CdTlMg10 (C2, #5); PET-MAD-S 1.6 (machine-learned potential); lowest optical phonon frequency at Γ (imaginary shown as negative): 50.69 cm⁻¹
Ag2Na (Fd-3m, #227), at 2.5 GPa; DFT (PBEsol); lowest optical phonon frequency at Γ (imaginary shown as negative): 61.43 cm⁻¹
ordered Ge0.875Si0.125 (P3m1, #156), (0001) biaxial strain, ε∥ = +3%, ε⊥ = 0; DFT (PBEsol); lowest optical phonon frequency at Γ (imaginary shown as negative): 48.81 cm⁻¹
InSc2N3 (P-3m1, #164), biaxially strained by +2% in the (0001) plane; r2SCAN+D3(BJ); lowest optical phonon frequency at Γ (imaginary shown as negative): 121.0 cm⁻¹; average high-frequency dielectric constant: 8.464
Ni3Co3MoTa (Pm, #6); PET-OMat-S (machine-learned potential); lowest optical phonon frequency at Γ (imaginary shown as negative): 108.0 cm⁻¹
Al2NP (P3m1, #156); DFT (PBE); lowest optical phonon frequency at Γ (imaginary shown as negative): 148.3 cm⁻¹
Cu2SrO3 (Cmmm, #65), at 4.5 GPa; PET-OMat-S (machine-learned potential); lowest optical phonon frequency at Γ (imaginary shown as negative): 109.7 cm⁻¹
In6PAs5 (P3m1, #156); MACE-MPA-0 (machine-learned potential); lowest optical phonon frequency at Γ (imaginary shown as negative): 28.05 cm⁻¹
anti-NiAs-type niobium mononitride, biaxially strained by -0.5% in the (0001) plane; DFT (PBE); lowest optical phonon frequency at Γ (imaginary shown as negative): 169.7 cm⁻¹
anti-Ruddlesden-Popper Ca4Sb2O (I4/mmm, #139), biaxially strained by -0.8% in the (001) plane; DFT (PBEsol); lowest optical phonon frequency at Γ (imaginary shown as negative): 58.21 cm⁻¹
sodium lanthanum titanate (NaLaTi2O6) (P4/mmm, #123); MACE-MPA-0 (machine-learned potential); lowest optical phonon frequency at Γ (imaginary shown as negative): -40.15 cm⁻¹
SnSiGe2O8 (P2/m, #10), shear strain of +2.25% between the [001] and [010] directions; DFT (PBE); lowest optical phonon frequency at Γ (imaginary shown as negative): 140.2 cm⁻¹